Calculated properties

Formula  Symmetry  Case  Theory  Remark  Result
monoclinic Al$_5$As$_3$In$_2$N$_4$  Cm, No. 8  on the lattice of In2Ga5N4As3  MACE-MPA-0 (machine-learned potential)  without LO-TO splitting  top optical phonon 616 cm⁻¹
tetragonal C$_2$Hf$_3$N$_2$Ta  P4/mmm, No. 123  on the lattice of Hf3ZrC2N2  HSE06  -  density of states within about 0.2 eV of the Fermi level 0.246 states/eV per atom
CuInSn  P63mc  -  HSE06  -  calculated band gap 0.00 eV
monoclinic ordered Mg$_{0.4}$Zn$_{0.6}$O  Cm, No. 8  -  r²SCAN+rVV10  -  energy of formation -2.15 eV per atom